optPBE-vdW gives Cd substituting for Pd (next to 8 Pd and 4 Ta) in TaPd6Bi (space group P4/mmm) (1 in 24) a N(E) within ~0.4 eV of E_F of 0.648 states/eV per atom.
r²SCAN predicts that substitutional manganese on the iron site (Mn_Fe) in FeCo5 (space group P-62m, No. 189) (1 out of 6) has a unit-cell edge length a of 4.282 Å, a lattice parameter c of 4.104 Å, a mean dopant-site bond length (CN = 12) of 2.520 Å and a ΔV/V (per-atom volumes) of 0.619 %.
HSE12 gives Ti4N3 (space group I4/mmm, No. 139) a N(E) within ~0.4 eV of E_F of 0.365 states/eV per atom.
r²SCAN predicts that CsTlCu2Cl4 (space group I222, No. 23) has a unit-cell edge length a of 7.514 Å, a b lattice parameter of 8.021 Å, a lattice parameter c of 8.137 Å, a crystallographic density D_x of 4.104 g/cm^3, a mean nearest-neighbour distance of 2.411 Å and a shortest interatomic distance of 2.117 Å.
PBEsol gives a (11-20) surface slab of Mn3N (~8 Å thick, outermost Mn replaced by Ni) (remark: doubtful) a mean nearest-neighbour distance of 2.001 Å, a z_max − z_min of the atomic positions of 6.500 Å and a distance from a substituent to the closest unsubstituted atom of the slab of 1.848 Å.
vdW-DF-cx gives Ta substituting for Zr (next to 3 C and 3 N) in Zr2TiCN2 (space group P3m1) (1 in 8) a N(E) within ~0.4 eV of E_F of 0.337 states/eV per atom.
HSE06 predicts that a (010) slab of Ti2NbMo3 (space group Amm2, No. 38) (t_film = 4.4 Å) has a calculated VBM–CBM gap of 0.00 eV.
PBEsol gives Cd substituting for Ag in Fe2AgS3 (space group Cmce) (1 in 4) a substitutional energy of -0.34 eV.
WC gives substitutional cadmium on the gallium site (Cd_Ga) (site 1 of 4) in Ga4AlP3As2 (space group R3m, No. 160) (1 out of 16) (remark: doubtful: the moment doesn't fit the electron count, so bands are partly filled on this k-mesh) a net spin magnetization integrated over the cell of 0.556 Bohr magnetons and a largest local spin magnetic moment μ_spin of 0.061 Bohr magnetons.
r2SCAN+rVV10 gives a nanosheet of ZrSn2PtSe8 (space group C2, No. 5) (1-layer) a formation energy from the elements of -0.61 eV/atom.
r²SCAN predicts that a (11-20) slab of RuCo3Ni3 (space group R3m, No. 160) (t_film = 5.0 Å) has a N(E) within ~0.2 eV of E_F of 0.957 states/eV per atom, a DOS spin polarization near E_F of -46.54 % and a largest local spin magnetic moment μ_spin of 2.085 Bohr magnetons.
r2SCAN+SOC predicts that the (110) surface of ScHfIr2 (space group P4/mmm) (6.6 Å film) (remark: doubtful: it includes the strain energy of another functional's geometry) has a surface formation energy of 2.00 J/m².